Calculated properties

When Cs₂PaSI₅ (I4mm) is calculated with r²SCAN shifted to the HSE06 gap + SOC, the refractive index at 589 nm (across c) is 2.11 and the refractive index at 589 nm (along c) is 2.13.
When C₂₄H₄₂As₂Br₂Pd (P-1) is calculated with r²SCAN+rVV10 shifted to the HSE06 gap, the refractive index at 589 nm (at 60° from b) is 1.78, the refractive index at 589 nm (at 41° from a) is 1.82 and the refractive index at 589 nm (at 26° from c) is 1.95.
When BaCuH3 (Cmc21) is calculated with r2SCAN, the electron effective mass is 1.20 electron masses.
When Ni₃SiP (Pmc2₁) is calculated with r2SCAN, the field gradient Vzz (Si) is 5.06 ×10²¹ V/m², the field gradient's asymmetry (Si) is 0.41, the field gradient Vzz (P) is -4.49 ×10²¹ V/m² and the field gradient's asymmetry (P) is 0.98.
When VPt₂Al₄ (R-3m) is calculated with r2SCAN, the nearest neighbours (Pt–Al) is 2.53 Å and the nearest neighbours (V–Al) is 2.67 Å.
When CoIr (R-3m) is calculated with r2SCAN, the magnetic moment is 0.00 μB per atom.
We ran r²SCAN+U on Ni2VO3(PO4) (Cm) and found that its volume is 11.1 Å³ per atom.
When VTc2Se4 (P1) is calculated with r2SCAN, the nearest neighbours (V–Se) is 2.44 Å and the nearest neighbours (Tc–Se) is 2.48 Å.
We ran r²SCAN+rVV10 on La₄SnSbTe₂ (P2/m) and found that its interband ε2 (0.5 eV) is 1.5, its interband ε2 (0.75 eV) is 1.4, its interband ε2 (1 eV) is 4.2, its interband ε2 (1.25 eV) is 8.1, its interband ε2 (1.5 eV) is 8.3 and its interband ε2 (2 eV) is 8.0.
We ran HSE06 on C₁₅H₂₂O₂ (C2) and found that its theoretical least direct gap is 4.52 eV and its theoretical band gap with spin-orbit coupling is 4.49 eV.
We ran r2SCAN on K3Mg2AsO6 (C2/m) and found that its electron density of states mass is 0.47 m_e, its effective density of conduction states at 300 K is 8e+18 per cm³, its distance to the next conduction band is 2.34 eV, its hole mass is 3.5 m_e, its hole density of states mass is 4.6 m_e and its effective density of valence states at 300 K is 2.4e+20 per cm³.
When Fr₄Ag₃Cl₁₀ (I4/mmm) is calculated with r²SCAN+rVV10, the theoretical band gap is 0.00 eV.
We ran r²SCAN+U on Rb₃Co(NO₃)Cl₄ (Pnma) and found that its electrons per atom (filled shells, Rb 4p) is 6.0, its band centre from the valence band top (filled shells, Rb 4p) is -8.93 eV, its electrons per atom (filled shells, Co 3d) is 7.2, its band centre from the valence band top (filled shells, Co 3d) is -2.88 eV, its electrons per atom (filled shells, N 2p) is 1.8 and its band centre from the valence band top (filled shells, N 2p) is -7.58 eV.
We ran r2SCAN on Zn₂GeSiAs₄ (I-4) and found that its nearest neighbours (Si–As) is 2.37 Å, its nearest neighbours (Ge–As) is 2.44 Å and its nearest neighbours (Zn–As) is 2.45 Å.
When Ag₅BiTe₄ (Pmmn) is calculated with r²SCAN+rVV10, the nearest neighbours (Ag–Te) is 2.74 Å and the nearest neighbours (Bi–Te) is 2.98 Å.
We ran r2SCAN on Na₆CdGe₂ (C2/m) and found that its volume is 26.1 Å³ per atom.
We ran r2SCAN on Sc₄NiCu₂Ga (R-3m) and found that its field gradient's asymmetry (Ga) is 0.00, its quadrupole coupling size (Ga) is 6.07 MHz and its highest NQR line (Ga) is 3.04 MHz.
When VRh₈Pt₂ (P-1) is calculated with r2SCAN, the electrons per atom (filled shells, V 3d) is 3.7, the band centre from the Fermi level (filled shells, V 3d) is -2.31 eV, the electrons per atom (filled shells, Rh 4d) is 8.2, the band centre from the Fermi level (filled shells, Rh 4d) is -3.03 eV, the electrons per atom (filled shells, Pt 5d) is 8.8 and the band centre from the Fermi level (filled shells, Pt 5d) is -4.14 eV.
When LaPt5Ga2 (Immm) is calculated with r2SCAN, the interband ε2 (0.5 eV) is 50, the interband ε2 (0.75 eV) is 31, the interband ε2 (1 eV) is 30, the interband ε2 (1.25 eV) is 30, the interband ε2 (1.5 eV) is 30 and the interband ε2 (2 eV) is 25.
We ran r2SCAN on Sr₂FeGa₃ (P6₃/mmc) and found that its magnetic moment is 0.00 μB per atom.
We ran r2SCAN on Ag6AuSb (P4/mmm) and found that its states at Fermi level with spin-orbit coupling is 0.29 per eV per atom.
We ran r²SCAN+rVV10 on the Mössbauer signal from 189Os nuclei in OsC₆N₄H₈Cl₄ (P-1) and found that its isomer shift against a source of ¹⁸⁹Ir (Os) is 0.69 mm/s.
When Y₃Pt₇Ag₂ (R-3m) is calculated with r2SCAN, the plasma frequency is 2.94 eV, the rms Fermi velocity is 3.32 ×10⁵ m/s, the resistivity times mean free path is 20.1 ×10⁻¹⁶ Ω m², the lowest plasma frequency is 2.77 eV, the highest plasma frequency is 3.03 eV and the resistivity times mean free path along best axis is 19.0 ×10⁻¹⁶ Ω m².
When Mg₂AgSn (P4/mmm) is calculated with r2SCAN, the formation energy is -0.14 eV per atom.